Simulation summary

Calculations on rhombohedral Sr2BiSbO6 (No. 148) (at 12 GPa) with HSE06 yield a volume of 13.7 Å³ per atom.
With rigid-ion Morse (force field), we obtain for orthorhombic ordered Sn0.75Si0.25O2 (No. 21) a volume of 12.1 Å³ per atom.
With PET-OMat-S (machine-learned potential), we obtain for monoclinic YZrFe2CGe2 (No. 8) a volume of 15.2 Å³ per atom.
Calculations on VWZn (P3m1) (-2% biaxial strain in the (11-20) plane) with r²SCAN yield a volume of 14.0 Å³ per atom.
Calculations on CrAs2 (P63/mmc) with r²SCAN yield a volume of 17.2 Å³ per atom.
With EAM (force field), we obtain for tetragonal FeCo8 (No. 139) (+2% strain applied along the [110] axis) a volume of 11.2 Å³ per atom.
Calculations on orthorhombic HfTiGe2O8 (No. 44) ((001) plane strained biaxially by +1.5%) with HSE06 yield a volume of 10.6 Å³ per atom.
Calculations on monoclinic Zr2TaS5Te (No. 8) ((001) plane strained biaxially by +0.5%) with rVV10 yield a volume of 23.9 Å³ per atom.
Calculations on Ca2VO4 (I-42d) (spins alternating (001) planes) with PBEsol yield a volume of 14.7 Å³ per atom.
Calculations on Bi2Sb2Se3Te3 (Pm) with PBEsol yield a volume of 29.1 Å³ per atom.
With PET-OMat-S (machine-learned potential), we obtain for rhombohedral Sc4AgNi2Mg (No. 166) a volume of 18.5 Å³ per atom.
Calculations on monoclinic Cd2HgZnS4 (No. 6) ((001) plane strained biaxially by +3%) with r²SCAN yield a volume of 24.7 Å³ per atom.
Calculations on tetragonal Hf2Sn (No. 139) ((001) plane strained biaxially by -1.5%) with r²SCAN yield a volume of 21.3 Å³ per atom.
With r²SCAN, we obtain for monoclinic Nb8Ni3Pt (No. 12) a volume of 15.8 Å³ per atom.
With LDA, we obtain for trigonal InAlB2N4 (No. 156) a volume of 9.0 Å³ per atom.
Calculations on orthorhombic TiRu3Al5 (No. 44) (at 2.5 GPa) with r²SCAN yield a volume of 16.4 Å³ per atom.